First-principles data

Q: What does r2SCAN+rVV10 give for a Cl atom (in Cl3Ti; bonded to Ti; one of 2 alike) of the adsorbed product of the step O-H* + TiCl4 → O-TiCl3* + HCl on a-InGaZnO4 (6.9 OH/nm²) (coverage 0.86 per nm²) (remark: one small patch, and a learned potential made the glass; the surface is metastable, as it has a lower form; the product may have lower forms)?
A: The bond length Cl-Ti is 2.23 Å and the height above the adsorbate-free surface's top heavy atom is 2.4 Å.

Q: What does r2SCAN ΔSCF on r2SCAN+rVV10 geometries give for an Al atom (in AlCl; bonded to Cl, and to 3 Co of the surface) of reacted AlCl3 (split into AlCl (on Co) and 2 × Cl (on Co)) on clean Co(0001) (coverage 1.19 per nm²) (remark: its lab check passed, but had no case like this; its calibration, in a metal, may not carry over; other products may be lower)?
A: The core-level Al 2p3/2 binding energy (from the Fermi level, calibrated to one measured line) is 73.07 eV.

Q: What does rev-vdW-DF2 with HSE06 band edges give for substitutional P on the W site (PW) in 2H-tungsten diselenide (with the pure elements as reservoirs) (remark: not checked against measurements)?
A: The formation energy with Fermi level in mid gap is 3.76 eV and the most stable charge with Fermi level in mid gap is -1 e.

Q: What does ωB97M-V//ωB97X-D3(BJ) give for gaseous Zn(SiCl3)Cl (name: chloro(trichlorosilyl)zinc)?
A: The Cl 3p share of the orbital emptied by vertical ionization is 58 %, the Si 3p share of the orbital emptied by vertical ionization is 15 %, the Zn 4s share of the orbital emptied by vertical ionization is 11 %, the Si 3s share of the orbital emptied by vertical ionization is 8 %, the share of the orbital emptied by vertical ionization that lies outside the free atoms' occupied shells is 8 % and the root-mean-square radius of the orbital emptied by vertical ionization is 2.3 Å.

Task: estimate the r2SCAN + T-matrix and Boltzmann transport result for substitutional Pd on the Al site (PdAl) in sapphire (alumina) (charge +1, no free-carrier scattering, 1e20 defects/cm³, 300 K, relaxation-time approximation) (remark: this method missed its lab check on dopants that give free carriers; the defect's scattering is probably a little low).
Answer: phonon frequency (below which 50% of the heat is carried) 4.2 THz and phonon mean free path (below which 50% of the heat is carried) 48 nm

Q: What does DFT (PBEsol) give for Si randomly substituted for Ta in tantalum carbide (TaC) (Fm-3m) (12.0 per 100 lattice sites, or 24% of the Ta sites)?
A: The root-mean-square displacement of the atoms from their lattice sites is 0.11 Å and the largest principal strain against the perfect crystal at equal volume (in any cell, uncertain by up to 2 points) is 0.3 %.

Task: estimate the r2SCAN+rVV10 result for wurtzite GaN with Be on 12.5% of the cation sites and Hf on 12.5% of the cation sites (stress-free, one quasi-random Ga36Be6Hf6N48 cell, single domain).
Answer: clamped-ion piezoelectric constant e33 -0.84 C/m², internal-strain part of the piezoelectric constant e33 2.61 C/m² and clamped-ion elastic constant C33 436 GPa

Task: estimate the binary-encounter-Bethe (BEB) theory on Hartree-Fock orbitals with an ωB97M-V threshold result for gaseous Ag(N2) (name: (dinitrogen)silver) (remark: not checked against measurements; Hartree-Fock's electronic state may differ from DFT's).
Answer: electron-impact ionization rate coefficient (Maxwellian electrons, kT = 2 eV) 7.6e-16 m³/s, electron-impact ionization rate coefficient (Maxwellian electrons, kT = 3 eV) 3.5e-15 m³/s, electron-impact ionization rate coefficient (Maxwellian electrons, kT = 5 eV) 1.5e-14 m³/s and electron-impact ionization rate coefficient (Maxwellian electrons, kT = 10 eV) 6e-14 m³/s

Q: What does DFT (r2SCAN) give for Ru substituting for Sc at the Σ5 (210)[001] symmetric tilt grain boundary in L12 Al3Sc (2.68 solute atoms per nm²)?
A: The shortest Ru-Al distance is 2.46 Å and the expansion normal to the boundary, relative to the clean one is -0.05 Å.

Task: estimate the r2SCAN+rVV10 result for the reaction Ge2H6(g) + H* → GeH3* + GeH4(g) (exchange with a surface group; the molecule's Ge atom gives one of its own H atoms to the leaving group, and takes the surface's) at a surface Ge atom on H-covered Ge(111) (1.25 nm² cell) (remark: not checked against measurements; the saddle covers only part of the step).
Answer: activation barrier (from the adsorbed state) 1.49 eV, transition-state energy (relative to the separated reactants) 1.28 eV, reverse barrier (from the adsorbed products) 1.70 eV and overall barrier (largest rise from any state to a later one, desorption included) 1.49 eV

Q: What does r2SCAN+rVV10 give for the reaction O-H* + Hf(NEtMe)4 → O-Hf(NEtMe)3* + HNEtMe (first ligand exchange) on hydroxylated monoclinic ZrO2(001), with 7.5 bridging OH per nm² (1.07 nm² cell) (remark: this method missed its lab check on barriers)?
A: The overall barrier (largest rise from any state to a later one, desorption included) is 1.01 eV.

Q: What does RPBE give for aluminum at the Σ5 (310)[001] symmetric tilt grain boundary in fcc rhodium (one solute atom per 0.91 nm²) (remark: only its sign in r2SCAN was checked against measurements)?
A: The Rice-Wang change in the work of separation per solute atom (negative if embrittling) (solute left where the cleavage finds it) is 0.14 eV.